First-principles data

## added Pd atom in a-SiN:H (H content 20 at.%), E_F halfway between the valence and conduction band edges
DD-PBE0 on r²SCAN geometries results
remark: not checked against measurements; the glass is a bond-switching model; the guest binds to a flaw of the glass in some cells
minimum-energy charge state q: 0.00 e

## added In atom in a-Zn2SiO4, E_F halfway between the valence and conduction band edges
HSE06 on r²SCAN geometries results
remark: not checked against measurements; a learned potential made the glass
minimum-energy charge state q: 3 e

## SiC in P63mc, W on Si's site at the Si core of the basal 90° Shockley partial, 4H polytype, Burgers vector 1/3⟨1-100⟩, line along ⟨11-20⟩, glide plane (0001), core structure: glide set, with the single-period reconstruction, one defect per 12.3 Å of line
HSE06 on r²SCAN geometries results
remark: not checked against measurements
most stable charge state at the dislocation core with the Fermi level at mid-gap: 0.00 e
equilibrium charge state q in the bulk for E_F = E_VBM + E_g/2: 1 e
charge transition level ε(+1/0) at the dislocation core, relative to the bulk VBM: 1.57 eV
charge transition level ε(0/-1) at the dislocation core, relative to the bulk VBM: 2.10 eV
+2/+1 charge-state transition energy in the bulk crystal, away from the dislocation, referenced to the bulk valence band edge: 1.03 eV
+1/0 charge-state transition energy in the bulk crystal, away from the dislocation, referenced to the bulk valence band edge: 1.69 eV

## GaAs in #216, As vacancy at the Ga core of the Frank partial of vacancy type, b = 1/3⟨111⟩, line direction ⟨110⟩, stacking fault on (111), lowest-energy core structure found, one defect per 16.0 Å of dislocation line
HSE06 on r²SCAN geometries results
remark: not checked against measurements
most stable charge state at the dislocation core with the Fermi level at mid-gap: -1 e
equilibrium charge state q in the bulk for E_F = E_VBM + E_g/2: 1 e
+3/+1 charge-state transition energy in the bulk crystal, away from the dislocation, referenced to the bulk valence band edge: 0.08 eV
+1/-1 charge-state transition energy in the bulk crystal, away from the dislocation, referenced to the bulk valence band edge: 0.80 eV
-1/-3 charge-state transition energy in the bulk crystal, away from the dislocation, referenced to the bulk valence band edge: 1.13 eV

## added Rh atom in a-GeS2, E_F halfway between the valence and conduction band edges
r²SCAN results
remark: not checked against measurements; a learned potential made the glass; no lower charge was tried; the guest binds to a flaw of the glass in some cells
minimum-energy charge state q: -1 e

## Si in #227, Tl on Si's site at the 90° Shockley partial, Burgers vector 1/6⟨112⟩, line along ⟨110⟩, glide plane (111), core structure: glide set, with the single-period reconstruction, one defect per 15.4 Å of line
HSE06 on r²SCAN geometries results
remark: not checked against measurements
most stable charge state at the dislocation core with the Fermi level at mid-gap: -1 e
equilibrium charge state q in the bulk for E_F = E_VBM + E_g/2: -1 e
charge transition level ε(+1/-1) at the dislocation core, relative to the bulk VBM: 0.25 eV
0/-1 charge-state transition energy in the bulk crystal, away from the dislocation, referenced to the bulk valence band edge: 0.20 eV

## added Mg atom in a-CaMgSi2O6, E_F halfway between the valence and conduction band edges
DD-PBE0 on r²SCAN geometries results
remark: not checked against measurements; a learned potential made the glass
minimum-energy charge state q: 2 e

## GaP in #216, interstitial Li at the Ga core of the Lomer edge dislocation, Burgers vector 1/2⟨110⟩, line along ⟨110⟩, glide plane (001), core structure: 5/7 ring, one defect per 15.4 Å of line
HSE06 on r²SCAN geometries results
remark: not checked against measurements; the crystal between the cell's cores is strongly sheared
most stable charge state at the dislocation core with the Fermi level at mid-gap: 1 e
equilibrium charge state q in the bulk for E_F = E_VBM + E_g/2: 1 e

## added Ta atom in a-Si2N2O, E_F halfway between the valence and conduction band edges
PBEsol on r²SCAN geometries results
remark: not checked against measurements; a learned potential made the glass; the guest binds to a flaw of the glass in some cells; this method may prefer other sites
minimum-energy charge state q: 1 e

## one Pt interstitial in FSG (SiOF) with 7% F, E_F halfway between the valence and conduction band edges
r²SCAN results
remark: not checked against measurements; the glass is a bond-switching model
minimum-energy charge state q: 0.00 e

## extra cadmium atom in porous organosilicate glass (SiCOH) with a 2:3 methyl-to-Si ratio, E_F halfway between the valence and conduction band edges
r²SCAN+rVV10 on r²SCAN geometries results
remark: not checked against measurements; the glass is a bond-switching model; no lower charge was tried
minimum-energy charge state q: 0.00 e

## Sr_i in a-SiBCN:H (8% H), E_F halfway between the valence and conduction band edges
r²SCAN+rVV10 on r²SCAN geometries results
remark: not checked against measurements; the glass is a bond-switching model; no lower charge was tried; the guest binds to a flaw of the glass in some cells
minimum-energy charge state q: 0.00 e